{"formula": "C96H54 model of a-C:H at 36 at% H", "case": "reaction C=C + HCl → C(Cl)-CH of one molecule with one C=C bond, at one 1.32 Å bond picked as typical, with the attacked C bonded to 3 C, and the double bond's other C to 3 C at angles of 116° and 126° to the bond, with the molecule beside it, before it reacts", "xc": "r2SCAN+rVV10", "remark": "the glass is a bond-switching model", "distance from the attacked C to the double bond's other C [Å]": 1.32, "internuclear distance r between the attacked carbon and the chlorine of the attacking molecule [Å]": 3.98, "distance d(Cl–H) between the molecule's Cl and the H being transferred [Å]": 1.31, "distance from the double bond's other C to the transferred H [Å]": 2.83}